Calculated properties

MgSb on amorphous SiO2 / r²SCAN with HSE06 band edges (remark: a learned potential made the glass; doubtful) / EF − Ev at the interface: 5.62 eV
SrFI/TiNBr vdW heterojunction / HSE06 with r²SCAN's spin-orbit shift / calculated bandgap of TiNBr: 1.60 eV / calculated bandgap of SrFI: 5.42 eV
P63/mmc Zr3Al3C5(0001)/R-3m As(0001) junction / r²SCAN+rVV10 / work of separation: 1.65 J/m² / shortest interatomic distance across the interface: 2.42 Å / contact potential Vc: -1.57 eV
AlAs0.8125Sb0.1875/GaAs0.9375Sb0.0625 heterojunction, pseudomorphic on GaAs0.9375Sb0.0625(001) / HSE06 with spin–orbit coupling / conduction-band offset (GaAs0.9375Sb0.0625 minus AlAs0.8125Sb0.1875): -0.183 eV / valence-band offset (AlAs0.8125Sb0.1875 minus GaAs0.9375Sb0.0625): -0.300 eV / calculated bandgap of AlAs0.8125Sb0.1875: 1.59 eV / calculated bandgap of GaAs0.9375Sb0.0625: 1.11 eV
FeRu/amorphous HfO2 stack / r²SCAN (remark: a learned potential made the glass) / electrode work function (WF) after interface cleavage: 4.46 eV / work of separation with slabs frozen at the interface geometry: 2.14 J/m²
I41/amd MoB(001)/Im-3m W(100) junction / r²SCAN+rVV10 / work of separation: 6.02 J/m² / shortest interatomic distance across the interface: 2.37 Å / contact potential Vc: 0.443 eV
scheelite WCaO4, (101) surface plane / r²SCAN / surface formation energy: 0.70 J/m²
Pnma LaGaO3(100) with a Fm-3m RbCl(110) overlayer / r²SCAN+rVV10 with HSE06 band edges / valence-band offset (RbCl minus LaGaO3): -0.938 eV / conduction-band offset (RbCl minus LaGaO3): -0.150 eV